Computed values

* Ba2Pt2H (space group P-6m2, No. 187): PBEsol, harmonic PBEsol frequency of the lowest zone-center optical mode (imaginary given as negative) -44 cm-1, highest Γ-point phonon frequency without LO-TO splitting (PBEsol) 1745 cm-1, lowest phonon frequency at cell-doubling q-points (PBEsol, negative if imaginary) -77 cm-1, upper edge of the PBEsol phonon spectrum 1968 cm-1